Simulation summary

Compound	Case	Method	Remark	Result
amorphous SiO2 slab terminated by 4.1 F per nm²	tetrakis(ethylmethylamido)hafnium adsorbed, 1.45 nm² periodic slab model	transition-state theory on rev-vdW-DF2//r2SCAN+rVV10	not checked against measurements; one patch of a glass that a learned potential made; the slab has a lower form	log10 of the first-order rate constant for molecular desorption in s⁻¹ at 150 °C 11.0
clean TiN(100)	H2 adsorbed on a full inhibitor layer of trichloro(propyl)silane (bound by Si(nPr)Cl3 → SiC3H7Cl2* + Cl*; 1.7 per nm²), 1.78 nm² periodic slab model	transition-state theory on rev-vdW-DF2//r2SCAN+rVV10	r2SCAN+rVV10 missed its lab check on layers' densities and losses	log10 of the first-order rate constant for molecular desorption in s⁻¹ at 150 °C 12.7
clean Cu(111)	bis(ethylcyclopentadienyl)ruthenium adsorbed on a full inhibitor layer of p-toluidine (bound by toluidine → C7H8N* + ½ H2; 4.0 per nm²), 1.48 nm² periodic slab model	transition-state theory on rev-vdW-DF2//r2SCAN+rVV10	not checked against measurements; with estimated vibrations	log10 of the first-order rate constant for molecular desorption in s⁻¹ at 150 °C 12.9
non-crystalline Ta2O5 with 4.7 OH nm⁻², on which O-H* + MoOF4 → O-MoOF3* + HF has taken place	H2 adsorbed, 1.27 nm² periodic slab model	transition-state theory on ωB97M-V//r2SCAN+rVV10	not checked against measurements; one patch of a glass that a learned potential made; the precursor's own reaction is doubtful; the slab has a lower form	log10 of the first-order rate constant for molecular desorption in s⁻¹ at 150 °C 12.2; log10 of the first-order rate constant for molecular desorption in s⁻¹ at 250 °C 12.2; log10 of the first-order rate constant for molecular desorption in s⁻¹ at 350 °C 12.2; log10 of the first-order rate constant for molecular desorption in s⁻¹ at 450 °C 12.2
clean Mo(110)	H2 adsorbed on a full inhibitor layer of iodoethane (bound by EtI → C2H5* + I*; 2.6 per nm²), 1.54 nm² periodic slab model	transition-state theory on optB88-vdW//r2SCAN+rVV10	r2SCAN+rVV10 missed its lab check on layers' densities and losses	log10 of the first-order rate constant for molecular desorption in s⁻¹ at 150 °C 11.8; log10 of the first-order rate constant for molecular desorption in s⁻¹ at 250 °C 11.8; log10 of the first-order rate constant for molecular desorption in s⁻¹ at 350 °C 11.8; log10 of the first-order rate constant for molecular desorption in s⁻¹ at 450 °C 11.7
clean Ru(0001)	tricarbonyl(trimethylenemethane)ruthenium adsorbed on a full inhibitor layer of 1-hexene (bound by BuCHCH2 → C6H11* + ½ H2; 4.4 per nm²), 1.57 nm² periodic slab model	transition-state theory on r2SCAN+rVV10	not checked against measurements; with estimated vibrations	log10 of the first-order rate constant for molecular desorption in s⁻¹ at 150 °C 12.3
amorphous HfO2 with 6.7 OH per nm² after the reaction O-H* + MoCp2H2 → O-MoH(C5H5)2* + H2	H2 adsorbed, 1.19 nm² periodic slab model	transition-state theory on rev-vdW-DF2//r2SCAN+rVV10	not checked against measurements; one patch of a glass that a learned potential made; the reference surface relaxed to a lower form	log10 of the first-order rate constant for molecular desorption in s⁻¹ at 450 °C 13.2
hydroxylated hexagonal La2O3(0001), with 10.0 OH per nm²	tetrakis(dimethylamido)hafnium adsorbed on a full inhibitor layer of butanethiol (bound by BuSH + OH* → C4H9S* + H2O; 5.8 per nm²), less one molecule per cell,, 1.20 nm² cell	transition-state theory on HSE06-D3(BJ)//r2SCAN+rVV10	not checked against measurements; the slab has a lower form; the surface has many forms, and lower ones may exist; with estimated vibrations	log10 of the first-order rate constant for molecular desorption in s⁻¹ at 150 °C 11.6; log10 of the first-order rate constant for molecular desorption in s⁻¹ at 250 °C 13.0
(2×1)-reconstructed Si0.5Ge0.5(100) with each dimer atom capped by one H	B2H6 adsorbed, 1.22 nm² periodic slab model	transition-state theory on optB88-vdW//r2SCAN+rVV10	not checked against measurements; one random arrangement of the alloy	log10 of the first-order rate constant for molecular desorption in s⁻¹ at 150 °C 12.3; log10 of the first-order rate constant for molecular desorption in s⁻¹ at 250 °C 12.7; log10 of the first-order rate constant for molecular desorption in s⁻¹ at 350 °C 12.9; log10 of the first-order rate constant for molecular desorption in s⁻¹ at 450 °C 13.1
distorted cubic TaN(100), bare	HfCl4 adsorbed on a full inhibitor layer of pyridine (bound by pyridine → C5H4N* + ½ H2; 5.2 per nm²), 1.54 nm² periodic slab model	transition-state theory on optB88-vdW//r2SCAN+rVV10	not checked against measurements; its electronic state is in doubt; the ideal slab's distortion is peculiar to this cell; the reference layer relaxed to a lower form; with estimated vibrations	log10 of the first-order rate constant for molecular desorption in s⁻¹ at 150 °C 11.9; log10 of the first-order rate constant for molecular desorption in s⁻¹ at 250 °C 12.8
clean Pt(111)	H2 adsorbed on a full inhibitor layer of butanethiol (bound by BuSH → C4H9S* + ½ H2; 5.4 per nm²), 1.67 nm² periodic slab model	transition-state theory on optB88-vdW//r2SCAN+rVV10	r2SCAN+rVV10 missed its lab check on layers' densities and losses; the reference surface relaxed to a lower form	log10 of the first-order rate constant for molecular desorption in s⁻¹ at 150 °C 11.3; log10 of the first-order rate constant for molecular desorption in s⁻¹ at 250 °C 11.2; log10 of the first-order rate constant for molecular desorption in s⁻¹ at 350 °C 11.1; log10 of the first-order rate constant for molecular desorption in s⁻¹ at 450 °C 11.1
amorphous Al2O3 surface bearing 7.2 OH groups per nm²	H2 adsorbed on a full inhibitor layer of 2,2,6,6-tetramethyl-3,5-heptanedione (enol) (bound by Hthd + OH* → C11H19O2* + H2O; 1.8 per nm²), 1.11 nm² periodic slab model	transition-state theory on optB88-vdW//r2SCAN+rVV10	r2SCAN+rVV10 missed its lab check on layers' densities and losses; one patch of a glass that a learned potential made; the slab has a lower form	log10 of the first-order rate constant for molecular desorption in s⁻¹ at 150 °C 12.9